| Formula | Method | Result |
|---|---|---|
| P-3m1 MgCl2(0001)/Pnnm RuAs2(010) interface, lattice match 2 | r2SCAN+rVV10 with HSE06 band edges | valence band step from the substrate to the film -3.20 eV; conduction band step from the substrate to the film 2.81 eV |
| Fm-3m Pt(110)/Pm-3m Ca3PN(110) | r2SCAN+rVV10 | minimum interfacial distance 2.08 Å; interface dipole 3.47 eV |